Simulation summary

* ScAu<sub>5</sub> (#123): MS2 formation energy -0.40 eV per atom
* CaSn2Pb2S5 (Imm2): PET-MAD-S 1.6 (machine-learned potential) formation energy -0.93 eV per atom
* KLu<sub>2</sub>F<sub>7</sub> (#65): MS-PBEl formation energy -3.73 eV per atom
* ordered HgS<sub>0.375</sub>Se<sub>0.625</sub> (#160): r2SCAN formation energy -0.24 eV per atom
* Cd<sub>3</sub>InAlS<sub>6</sub> (#160): rVV10 formation energy -0.71 eV per atom
* InScB<sub>2</sub>Sb<sub>4</sub> (#121): PBEsol formation energy 0.22 eV per atom
* CaLaPdGa (#216): PET-OMat-S (machine-learned potential) formation energy -0.59 eV per atom
* SrPbS<sub>2</sub> (#123): PBEsol formation energy -1.40 eV per atom
* Zr<sub>4</sub>CSb<sub>2</sub>P (#164): HSE06 formation energy -1.06 eV per atom
* silicon carbide (#44): r2SCAN-L (remark: doubtful: it includes the strain energy of another functional's geometry) formation energy 0.37 eV per atom [lab value: SiC (phase not stated): formation enthalpy -65.3 kJ/mol (298 K)]
* A15 V<sub>3</sub>Sb: AM05 formation energy -0.24 eV per atom
* Ac<sub>2</sub>SeSBr<sub>2</sub> (#115): r2SCAN formation energy -2.48 eV per atom
* Na<sub>2</sub>ZnSnSe<sub>3</sub>S (#8): PBEsol formation energy -0.70 eV per atom
* HgZn<sub>3</sub>Te<sub>2</sub>S<sub>2</sub> (#8): PET-OMAD-S (machine-learned potential) formation energy -0.42 eV per atom
* FrRb<sub>3</sub>TeSe (#24): r2SCAN formation energy -1.21 eV per atom
* Rb3LuBr6 (R-3): SevenNet-0 (machine-learned potential) formation energy -1.96 eV per atom